{"compound": "In2GaN3", "space_group": "Cm", "method": "GGA-PBE", "average volume per atom [Å3/atom]": 14.5}
{"compound": "GeSnSbCl", "space_group": "Amm2", "method": "GGA-PBEsol", "average volume per atom [Å3/atom]": 24.5}
{"compound": "L10 AuCu", "space_group": "P4/mmm", "method": "GGA-PBE", "density of states N(E) averaged over approximately EF ± 0.2 eV [states/eV per atom]": 0.315, "total energy with respect to the P-6m2 structure [meV atom⁻¹]": -86.96}
{"compound": "Cu2GaAlO4", "space_group": "C2/m", "method": "SevenNet-0+D3(BJ) (machine-learned potential)", "min. optical phonon freq. at Γ (imag. as negative) [cm-1]": 83.12}
{"compound": "GaAlSb2", "space_group": "R3m", "method": "GGA-PBE", "average volume per atom [Å3/atom]": 30.2}
{"compound": "Cd3SeTe2", "space_group": "I-4m2", "system": "-3.6% uniaxial strain along [100]", "method": "PET-OMAD-S (machine-learned potential)", "E_strained − E_unstrained [meV atom⁻¹]": 5.552, "uniaxial stress (tension positive) [GPa]": -1.525}
{"compound": "MgSc", "space_group": "Pm-3m", "method": "r²SCAN", "density of states N(E) averaged over approximately EF ± 0.2 eV [states/eV per atom]": 1.065, "average band velocity magnitude at EF [10⁵ m/s]": 3.725}
{"compound": "GeInSbSe4", "system": "two-dimensional structure", "method": "GGA-PBE", "ionization potential (IP) [eV]": 5.39}
{"compound": "Ti2CN", "space_group": "R-3m", "method": "r²SCAN", "density of states N(E) averaged over approximately EF ± 0.2 eV [states/eV per atom]": 0.325, "average band velocity magnitude at EF [10⁵ m/s]": 6.087}
{"compound": "Ga5Sb4Bi", "space_group": "Cm", "method": "GGA-PBEsol", "average volume per atom [Å3/atom]": 29.2}
{"compound": "Cd3In", "space_group": "Pm-3m", "method": "GGA-PBE", "average volume per atom [Å3/atom]": 23.9}
{"compound": "LaAu2", "space_group": "P6/mmm", "method": "SCAN", "density of states N(E) averaged over approximately EF ± 0.2 eV [states/eV per atom]": 0.692, "average band velocity magnitude at EF [10⁵ m/s]": 4.996}
{"compound": "WRu3O8", "space_group": "Cmmm", "method": "DFT-LDA", "density of states N(E) averaged over approximately EF ± 0.4 eV [states/eV per atom]": 0.516}
{"compound": "NbTi3Si4", "space_group": "Pmmm", "method": "GGA-PBEsol", "ρ [g/cm3]": 4.997, "mean distance to the closest neighbouring atom [Å]": 2.585, "a-axis length [Å]": 3.549, "unit-cell parameter b [Å]": 4.314, "c lattice constant [Å]": 7.571, "mean Nb-site bond distance (CN = 12) [Å]": 2.765}
{"compound": "PtPdGeSi", "space_group": "Pmc21", "system": "+1.6% uniaxial strain along [001]", "method": "r²SCAN", "a-axis length [Å]": 3.570, "unit-cell parameter b [Å]": 6.111, "c lattice constant [Å]": 5.759, "ρ [g/cm3]": 10.63, "mean distance to the closest neighbouring atom [Å]": 2.466, "shortest Pt nearest-neighbour distance [Å]": 2.482}
{"compound": "ScGe2SbTe5", "space_group": "P3m1", "method": "SCAN", "theoretical minimum direct band gap [eV]": 0.361}
{"compound": "Al4NPSb2", "space_group": "R3m", "system": "at 2 GPa", "method": "PET-OMat-S (machine-learned potential)", "average volume per atom [Å3/atom]": 21.6}
{"compound": "rutile-type VF2", "method": "GGA-PBE", "a-axis length [Å]": 4.829, "c lattice constant [Å]": 3.286, "ρ [g/cm3]": 3.854, "mean distance to the closest neighbouring atom [Å]": 2.093, "shortest F nearest-neighbour distance [Å]": 2.093, "longest F–neighbour distance in the first coordination sphere [Å]": 2.109, "expt.": "a = 4.804, c = 3.237 Å (rutile), density = 3960 kg/m³ (tetragonal)"}
{"compound": "Ga2SeS", "space_group": "P-6m2", "system": "-3.6% biaxial strain in the (0001) plane, other dimensions held", "method": "r²SCAN+rVV10", "electron effective mass [mₑ]": 0.43}
{"compound": "Ir2Ni", "space_group": "P-3m1", "system": "on the lattice of Co2Ni", "method": "vdW-DF-C09", "density of states N(E) averaged over approximately EF ± 0.2 eV [states/eV per atom]": 0.979, "average band velocity magnitude at EF [10⁵ m/s]": 4.951}
{"compound": "SnSSe", "system": "sheet", "method": "SCAN", "theoretical electronic band gap [eV]": 1.18}
{"compound": "Ge2SnN4", "space_group": "P21/m", "method": "GGA-PBE", "average volume per atom [Å3/atom]": 14.2}
{"compound": "Pb4SeTe3", "space_group": "R-3m", "system": "+1.2% biaxial strain in the (0001) plane", "method": "DFT-LDA", "theoretical electronic band gap [eV]": 0.34}
{"compound": "BaSnN2C2S2Cl2", "space_group": "Pm", "system": "-1.6% biaxial strain in the (001) plane", "method": "PET-OMat-S (machine-learned potential)", "average volume per atom [Å3/atom]": 23.7}